With HSE06+D3, we obtain for Bi2SSe2 (R-3m) a calculated smallest valence-to-conduction band gap at the same k-point of 0.878 eV.

With PBE0, we obtain for Al4NPAs2 (I-4) a calculated smallest valence-to-conduction band gap at the same k-point of 2.307 eV.